Calculated properties

Calculations on TaNiPd$_{6}$ (space group I4/mmm, tetragonal) with r2SCAN yield an average Bader volume of Ta of 12.3 Å3, an average Bader volume of Ni of 11.4 Å3 and an average Bader volume of Pd of 15.5 Å3.

With r2SCAN+rVV10, we obtain for In$_{3}$SbTe$_{2}$ (space group I4/mmm, tetragonal) an average Bader volume of In of 22.6 Å3, an average Bader volume of Sb of 33.8 Å3 and an average Bader volume of Te of 35.6 Å3.

Calculations on Ti$_{2}$CuGa$_{3}$ (space group Fmmm, orthorhombic) with r2SCAN yield an average Bader volume of Ti of 11.4 Å3, an average Bader volume of Cu of 15.0 Å3 and an average Bader volume of Ga of 17.1 Å3.

Calculations on SrLaPdGe$_{2}$ (space group C2/m, monoclinic) with r2SCAN yield an average Bader volume of Sr of 20.1 Å3, an average Bader volume of La of 23.4 Å3, an average Bader volume of Pd of 24.8 Å3 and an average Bader volume of Ge of 28.2 Å3.

With r2SCAN, we obtain for ZrSe (space group Pnma) an average Bader volume of Zr of 16.0 Å3 and an average Bader volume of Se of 25.1 Å3.

Calculations on RhInSn (space group I4/mmm, tetragonal) with r2SCAN yield an average Bader volume of Rh of 20.6 Å3, an average Bader volume of In of 21.3 Å3 and an average Bader volume of Sn of 21.4 Å3.

Calculations on C5H8Cu2N4 (space group Pna21) with r2SCAN+rVV10 yield an average Bader volume of Cu of 12.7 Å3, an average Bader volume of C of 10.9 Å3, an average Bader volume of N of 17.0 Å3 and an average Bader volume of H of 5.6 Å3.

Calculations on Hf$_{5}$Co$_{2}$In$_{4}$ (space group Pbam, orthorhombic) with r2SCAN yield an average Bader volume of Hf of 16.4 Å3, an average Bader volume of Co of 18.0 Å3 and an average Bader volume of In of 23.3 Å3.

With r2SCAN, we obtain for TaNb4Al (space group C2/m) an average Bader volume of Ta of 19.0 Å3, an average Bader volume of Nb of 18.0 Å3 and an average Bader volume of Al of 15.9 Å3.

Calculations on Li$_{6}$Au$_{5}$Zn (space group C2/m, monoclinic) with r2SCAN yield an average Bader volume of Li of 3.3 Å3, an average Bader volume of Au of 27.7 Å3 and an average Bader volume of Zn of 19.9 Å3.

With r2SCAN, we obtain for V10Ge6C (space group P-31m) an average Bader volume of V of 10.5 Å3, an average Bader volume of Ge of 17.8 Å3 and an average Bader volume of C of 11.1 Å3.

With r2SCAN+rVV10, we obtain for LaMgInSe$_{3}$ (space group Cmcm, orthorhombic) an average Bader volume of La of 22.2 Å3, an average Bader volume of Mg of 6.4 Å3, an average Bader volume of In of 30.9 Å3 and an average Bader volume of Se of 39.2 Å3.

With r2SCAN, we obtain for InGa2Sn4 (space group Cmmm) an average Bader volume of In of 27.1 Å3, an average Bader volume of Ga of 20.3 Å3 and an average Bader volume of Sn of 27.5 Å3.

With r2SCAN+rVV10, we obtain for Tl$_{2}$CdSiSe$_{4}$ (space group I$\bar{4}$2m, tetragonal) an average Bader volume of Tl of 27.6 Å3, an average Bader volume of Cd of 20.4 Å3, an average Bader volume of Si of 8.6 Å3 and an average Bader volume of Se of 32.2 Å3.

With r2SCAN+U, we obtain for K$_{3}$Ba$_{2}$PuO$_{6}$ (space group C2/m, monoclinic) an average Bader volume of K of 20.6 Å3, an average Bader volume of Ba of 25.0 Å3, an average Bader volume of Pu of 15.1 Å3 and an average Bader volume of O of 17.2 Å3.

Calculations on Tl$_{3}$Nd$_{2}$TbTe$_{6}$ (space group C2/m, monoclinic) with r2SCAN+rVV10 yield an average Bader volume of Tl of 32.1 Å3, an average Bader volume of Nd of 21.5 Å3, an average Bader volume of Tb of 18.6 Å3 and an average Bader volume of Te of 44.3 Å3.

With r2SCAN, we obtain for Sc$_{2}$PdIn (space group P4/mmm, tetragonal) an average Bader volume of Sc of 12.0 Å3, an average Bader volume of Pd of 28.1 Å3 and an average Bader volume of In of 28.4 Å3.

With r2SCAN, we obtain for YCuOS (space group Pmmn, orthorhombic) an average Bader volume of Y of 13.7 Å3, an average Bader volume of Cu of 13.4 Å3, an average Bader volume of O of 15.7 Å3 and an average Bader volume of S of 25.8 Å3.

With r2SCAN, we obtain for Pb2MgWO6 (space group Fm-3m) an average Bader volume of Pb of 19.2 Å3, an average Bader volume of Mg of 4.5 Å3, an average Bader volume of W of 8.3 Å3 and an average Bader volume of O of 12.6 Å3.

With r2SCAN, we obtain for Mn$_{2}$Pd$_{5}$In (space group Pbam, orthorhombic) an average Bader volume of Mn of 11.3 Å3, an average Bader volume of Pd of 17.2 Å3 and an average Bader volume of In of 15.2 Å3.

With r2SCAN, we obtain for Ba$_{3}$Au$_{3}$Zn (space group C2/m, monoclinic) an average Bader volume of Ba of 29.7 Å3, an average Bader volume of Au of 36.3 Å3 and an average Bader volume of Zn of 21.8 Å3.

Calculations on Mg$_{2}$Co$_{3}$Ga$_{5}$ (space group C2/c, monoclinic) with r2SCAN yield an average Bader volume of Mg of 6.0 Å3, an average Bader volume of Co of 16.1 Å3 and an average Bader volume of Ga of 17.0 Å3.

Calculations on Cu2Al (space group Cmcm) with r2SCAN yield an average Bader volume of Cu of 14.7 Å3 and an average Bader volume of Al of 7.5 Å3.

With r2SCAN+rVV10, we obtain for Zn3In2F8 (space group C2/m) an average Bader volume of Zn of 8.6 Å3, an average Bader volume of In of 35.0 Å3 and an average Bader volume of F of 14.6 Å3.